r²SCAN-D4//ωB97X-D3(BJ) predicts that the gas-phase dissociative electron attachment e⁻ + SeCl(OiPr) → Se(OiPr)⁻ + Cl (remark: not checked against measurements) has a thermochemical threshold energy at 0 K of 0.94 eV. CCSD(T)//ωB97X-D3(BJ) gives MoCl2I⁻ formation by electron attachment to gas-phase MoCl3I with loss of a neutral chlorine atom (remark: not checked against measurements; some of this molecule's thresholds have a large triples correction) a thermochemical threshold energy at 0 K of 0.74 eV. CCSD(T)//ωB97X-D3(BJ) predicts that the gas-phase ion-pair dissociation e⁻ + CFClBr2 → CFBr2⁺ + Cl⁻ + e⁻ (remark: not checked against measurements) has a thermochemical threshold energy at 0 K of 7.65 eV. r²SCAN-D4//ωB97X-D3(BJ) predicts that the gas-phase dissociative ionization e⁻ + Zr(MeCp)2 → Zr(MeCp) + MeCp⁺ + 2 e⁻ (remark: not checked against measurements; a ground state's spin is unsure) has a thermochemical threshold energy at 0 K of 12.35 eV.